First-principles data

MS1 run on orthorhombic iron nitride FeN2 (Pnnm) finished: magnetic moment = 0.00 μB per atom
MEAM (force field) run on tetragonal Cr-Fe-Co compound CrFeCo2 (I-4m2) finished: lowest zone-center optical phonon frequency (negative if imaginary) = 151.0 cm^-1
mBEEF run on tetragonal Ti-Ru-Fe compound Ti4RuFe3(110) slab (P4/mmm), 10.4 Å thick film (remark: doubtful: it includes the strain energy of another functional's geometry) finished: surface energy = 2.81 J/m2
PBEsol run on trigonal magnesium iridium phosphide MgIrP (P31m), neutral P vacancy (V_P) (next to 6 Ir and 3 Mg), 27-site supercell finished: density of states N(E) averaged over approximately EF ± 0.4 eV = 0.264 states/eV per atom